Calculated properties

When the B-P pair (BC–PSi) in 3C-SiC (lowest-energy configuration for each charge state) is calculated with HSE06 hybrid DFT (remark: not checked against measurements), the change in charged-state formation energy at E$_F$ = VBM, q = +1, hydrostatic ΔV/V = -1.5% is 48 meV, the change in charged-state formation energy at E$_F$ = VBM, q = +1, hydrostatic ΔV/V = +1.5% is -48 meV, the E$_f$(ε) − E$_f$(0) for charge state q = +1 with E$_F$ at the VBM, biaxial strain ε = -2% in the (001) plane, most favorable orientation is 62 meV, the E$_f$(ε) − E$_f$(0) for charge state q = +1 with E$_F$ at the VBM, biaxial strain ε = +2% in the (001) plane, most favorable orientation is -14 meV, the change in defect formation energy at -1% strain under uniaxial stress along [110] for charge state +1, most favorable orientation, Fermi level at the VBM is 19 meV and the change in defect formation energy at +1% strain under uniaxial stress along [110] for charge state +1, most favorable orientation, Fermi level at the VBM is 0 meV. We ran HSE06 hybrid DFT on substitutional As on the O site (AsO) in low quartz (SiO$_2$) (lowest-energy configuration for each charge state) (remark: the supercell may bias an open shell's anisotropy; not checked against measurements) and found that its formation energy relative to the unstrained crystal at -1.5% hydrostatic volume strain, defect charge 0 is 95 meV, its formation energy relative to the unstrained crystal at +1.5% hydrostatic volume strain, defect charge 0 is -87 meV, its formation enthalpy change of the defect in charge state 0 with -2% equibiaxial strain in the (001) plane is 256 meV, its formation enthalpy change of the defect in charge state 0 with +2% equibiaxial strain in the (001) plane is -209 meV, its change in defect formation energy at -1% strain under uniaxial stress along [100] for charge state 0, most favorable orientation is 36 meV and its change in defect formation energy at +1% strain under uniaxial stress along [100] for charge state 0, most favorable orientation is -98 meV.